Calculated properties

PBEsol run on germanium-I finished: density of states N(E) averaged over approximately EF ± 0.4 eV = 0.037 states/eV per atom
PBEsol run on Pb4CdS3Se2 in I4mm, (100) surface, 8.4 Å film finished: electron affinity χ = 3.6 eV
PBEsol run on Mn₂Fe₂PdNi₃ in P4/mmm, No. 123, (1 1 0)-oriented surface, 9.3 Å film finished: surface formation energy = 2.2 J m-2
HSE06 run on ScCoIn₅ in P4/mmm, No. 123, Sc_Co×, 28-atom cell finished: density of states N(E) averaged over approximately EF ± 0.4 eV = 0.367 states/eV per atom
PBEsol run on W5Al in C2/m finished: density of states N(E) averaged over approximately EF ± 0.4 eV = 0.543 states/eV per atom, modulus of rigidity (Hill average) = 127.7 GPa, E_Hill = 331.4 GPa, highest phonon frequency at q = 0 for the cell used in the calculation = 323.0 cm^-1, isotropic Poisson ratio (VRH) = 0.297, longitudinal acoustic velocity (polycrystalline average) = 5.122 km/s
r²SCAN run on MgSc₂Sn₂ in P4/mbm, No. 127, (1 0 0)-oriented surface, 11.1 Å film finished: average nearest-neighbor distance ⟨dNN⟩ = 2.906 Å, extent of the slab's atomic coordinates along the surface normal = 9.717 Å, minimum distance between any two atoms = 2.842 Å
HISS run on BiGaO₃ in Pmc2₁, No. 26, (0 1 0)-oriented surface, 5.9 Å film finished: calculated bandgap = 3.0 eV
HSE06 run on Cs₂TlSb in P2₁/m, No. 11, (0 1 0)-oriented surface, 4.7 Å film finished: surface formation energy = 0.1 J m-2
r2SCAN+SOC run on WSnS3Se in Imm2, (110) surface, 10.2 Å film finished: surface formation energy = 0.3 J m-2
SOGGA run on Ca₃PdIn₃Ge₂ in P31m, No. 157, Pd_Ge×, 27-atom cell, from the pure elements (remark: doubtful: it includes the strain energy of another functional's geometry) finished: E_f = 0.0 eV
r²SCAN run on Nb₄TaAlMo₂ in P4/mmm, No. 123 finished: calculated density = 9.349 g/cm3, average nearest-neighbor distance ⟨dNN⟩ = 2.806 Å, average bond length from Al to its 8 closest atoms = 2.826 Å, average bond length from Ta to its 8 closest atoms = 2.800 Å
MACE-MPA-0 (machine-learned potential) run on SrCa₃AgPd₃ in Pmm2, No. 25 finished: cell volume per atom = 24 Å^3/atom